Computed values

non-crystalline InGaZnO₄ formed by cooling at 270 kelvin per picosecond, O atom (bonded to 1 In, 1 Ga and 1 Zn; 2.25 Å from the defect) at interstitial H (charge +1; as a hydroxyl; nearest metals In at 2.5 Å, Zn at 2.5 Å, Zn at 2.7 Å, Zn at 2.7 Å and In at 2.7 Å) by LAK on r2SCAN geometries (remark: such values missed their lab check; a learned potential made the glass) -> C_Q(¹⁷O) 4.65 MHz